Crystal & Space group & Case & Functional & Result \\
\hline
tetragonal Rh1 Ta1 & P4/mmm & - & PBEsol+DMFT & largest local d moment surviving at long times in the paramagnet 0.000 μB; highest instantaneous on-site magnetic moment of the d electrons 1.251 μB; quasiparticle mass enhancement 1/Z 1.033 \\
epsilon-cobalt & P4_132 & -1.2% (001) biaxial strain & PBEsol+DMFT & largest local d moment surviving at long times in the paramagnet 0.791 μB; highest instantaneous on-site magnetic moment of the d electrons 1.623 μB; quasiparticle mass enhancement 1/Z 2.107 \\
monoclinic Fe5 Pt2 & C2/m & - & PBEsol+DMFT & largest local d moment surviving at long times in the paramagnet 2.416 μB; highest instantaneous on-site magnetic moment of the d electrons 2.687 μB \\
trigonal Hf9 Nb1 O3 Ta2 & P-3m1 & [0001] axis strained uniaxially by -2.25% & PBEsol+DMFT & largest local d moment surviving at long times in the paramagnet 0.140 μB; highest instantaneous on-site magnetic moment of the d electrons 1.746 μB; quasiparticle mass enhancement 1/Z 1.018 \\
orthorhombic Fe1 K2 Se2 & Ibam & - & PBEsol+DMFT & largest local d moment surviving at long times in the paramagnet 3.774 μB; highest instantaneous on-site magnetic moment of the d electrons 3.807 μB \\
orthorhombic Mg1 O4 Ti2 & Cmcm & -1.5% (001) biaxial strain & PBEsol+DMFT & largest local d moment surviving at long times in the paramagnet 0.195 μB; highest instantaneous on-site magnetic moment of the d electrons 1.345 μB; quasiparticle mass enhancement 1/Z 1.395 \\
RhAgCu5Al & Pmm2 & +1.12% shear strain between [010] and [001] & PBEsol+DMFT & largest local d moment surviving at long times in the paramagnet 0.099 μB; highest instantaneous on-site magnetic moment of the d electrons 1.117 μB; quasiparticle mass enhancement 1/Z 1.087 \\
trigonal Fe5 Pd1 & P-3m1 & - & PBEsol+DMFT & largest local d moment surviving at long times in the paramagnet 2.114 μB; highest instantaneous on-site magnetic moment of the d electrons 2.555 μB \\
orthorhombic Al2 Co1 Cr1 Pt2 Ti2 & Pmmm & - & PBEsol+DMFT & largest local d moment surviving at long times in the paramagnet 0.523 μB; highest instantaneous on-site magnetic moment of the d electrons 1.855 μB; quasiparticle mass enhancement 1/Z 1.559 \\
tetragonal Mn1 Ni4 Pt1 Ru2 & P4/mmm & cell parameters taken from MnCo2PtNi4 & PBEsol+DMFT & largest local d moment surviving at long times in the paramagnet 1.851 μB; highest instantaneous on-site magnetic moment of the d electrons 2.681 μB; quasiparticle mass enhancement 1/Z 2.024 \\
cubic Fe11 Ir4 Mn1 & Pm-3m & - & PBEsol+DMFT & largest local d moment surviving at long times in the paramagnet 3.304 μB; highest instantaneous on-site magnetic moment of the d electrons 3.541 μB \\
NbCrN & P4/nmm & +1% uniaxial strain along [110], other dimensions held & PBEsol+DMFT & largest local d moment surviving at long times in the paramagnet 0.136 μB; highest instantaneous on-site magnetic moment of the d electrons 1.921 μB; quasiparticle mass enhancement 1/Z 1.228 \\
NiS2 & P63mc & -1.2% uniaxial strain along [11-20] & PBEsol+DMFT & largest local d moment surviving at long times in the paramagnet 0.051 μB; highest instantaneous on-site magnetic moment of the d electrons 1.112 μB; quasiparticle mass enhancement 1/Z 1.107 \\
monoclinic ordered Hf0.5Zr0.5VSe4 & P2/m & - & PBEsol+DMFT & largest local d moment surviving at long times in the paramagnet 0.988 μB; highest instantaneous on-site magnetic moment of the d electrons 2.008 μB; quasiparticle mass enhancement 1/Z 1.894 \\
TiVO4 & Pmn21 & - & PBEsol+DMFT & largest local d moment surviving at long times in the paramagnet 0.772 μB; highest instantaneous on-site magnetic moment of the d electrons 1.582 μB; quasiparticle mass enhancement 1/Z 2.323 \\
monoclinic O1 Pr1 Se2 V1 & C2/m & - & PBEsol+DMFT & largest local d moment surviving at long times in the paramagnet 2.135 μB; highest instantaneous on-site magnetic moment of the d electrons 2.510 μB \\
hexagonal Pd5 Si1 & P-62m & - & PBEsol+DMFT & largest local d moment surviving at long times in the paramagnet 0.027 μB; highest instantaneous on-site magnetic moment of the d electrons 0.702 μB; quasiparticle mass enhancement 1/Z 1.061 \\
orthorhombic Ag2 Al2 Co1 & Imm2 & - & PBEsol+DMFT & largest local d moment surviving at long times in the paramagnet 0.219 μB; highest instantaneous on-site magnetic moment of the d electrons 1.372 μB; quasiparticle mass enhancement 1/Z 1.325 \\
cubic Ga1 Mo1 & Pm-3m & - & PBEsol+DMFT & largest local d moment surviving at long times in the paramagnet 0.247 μB; highest instantaneous on-site magnetic moment of the d electrons 1.822 μB; quasiparticle mass enhancement 1/Z 1.199 \\
tetragonal Cr1 In1 Pd6 & P4/mmm & - & PBEsol+DMFT & largest local d moment surviving at long times in the paramagnet 4.101 μB; highest instantaneous on-site magnetic moment of the d electrons 4.230 μB \\
hexagonal Mo2 Nb1 Se4 Te2 & P-6m2 & [11-20] axis strained uniaxially by +0.8% & PBEsol+DMFT & largest local d moment surviving at long times in the paramagnet 0.281 μB; highest instantaneous on-site magnetic moment of the d electrons 1.769 μB; quasiparticle mass enhancement 1/Z 1.125 \\
orthorhombic Ba1 Cu2 O3 & Cmmm & - & PBEsol+DMFT & largest local d moment surviving at long times in the paramagnet 0.787 μB; highest instantaneous on-site magnetic moment of the d electrons 0.918 μB \\
orthorhombic K3 Nb1 Se2 Te2 & Fmm2 & - & PBEsol+DMFT & largest local d moment surviving at long times in the paramagnet 0.011 μB; highest instantaneous on-site magnetic moment of the d electrons 1.681 μB \\
Ta3Nb3W4Mo4 & Cmmm & - & PBEsol+DMFT & largest local d moment surviving at long times in the paramagnet 0.084 μB; highest instantaneous on-site magnetic moment of the d electrons 1.740 μB; quasiparticle mass enhancement 1/Z 1.048 \\